| formula | system | theory | remark | result |
|---|---|---|---|---|
| uncovered amorphous Al2O3 surface | top Al atom (originally bonded to 3 O) carrying 3 Cl and 2 CO (the surface has 3 H on its O atoms), surface unit cell of 1.11 nm² | r2SCAN+rVV10 | a state may be metastable; one patch of a glass that a learned potential made | Bader charge of the Al atom 2.53 e; total Bader charge of the ligands -2.53 e; outward displacement of the Al atom 1.90 Å; length of the Al atom's shortest bond to the surface 1.82 Å; number of the Al atom's remaining bonds to the surface 1 |
| clean (110) facet of Mo | phenylphosphonic acid adsorbed, 1.12 nm² surface unit cell | transition-state theory on optB88-vdW//r2SCAN+rVV10 | not checked against measurements | Arrhenius activation energy of molecular desorption (250 °C) 3.60 eV; log10 of the rate constant of molecular desorption in s⁻¹ (150 °C) -22.8; log10 of the rate constant of molecular desorption in s⁻¹ (250 °C) -14.6; log10 of the rate constant of molecular desorption in s⁻¹ (350 °C) -9.1; log10 of the rate constant of molecular desorption in s⁻¹ (450 °C) -5.1 |